Calculated properties

With r2SCAN, we obtain for the 57Fe Mössbauer spectrum of EuFe₂(SeO₃)₄ [P2/m] a mean isomer shift δ (vs. α-Fe) of 0.64 mm/s.